According to HSE06@PBE, LuF3 (P-3m1) has a calculated band-gap energy of 10.03 eV. According to vdW-DF-cx, NiCoSi (F4̄3m) has a total magnetic moment per atom of 0.39 μB/atom. At the PBE level, Ti₃CN₂ (C2/c) shows an average volume per atom of 9.8 A^3/atom. According to revTPSS, Hf2CoNiSi2 (R3m) (+1% uniaxial strain along [0001], other dimensions held) has a total magnetic moment per atom of 0.15 μB/atom. According to LDA, NiLa₂P₂Se (P6̄m2) has a total magnetic moment per atom of 0.33 μB/atom. At the PBEsol level, AlFeLa₂O₆ (R3̄) (remark: doubtful: it includes the strain energy of another functional's geometry) shows a ΔH_f of -2.87 eV/atom. According to PBEsol, ordered SnS₀.₅Se₀.₅ (P2₁/m) has a calculated band-gap energy of 0.49 eV. At the rSCAN level, RuMoGe₂ (P2₁) shows an average volume per atom of 14.8 A^3/atom.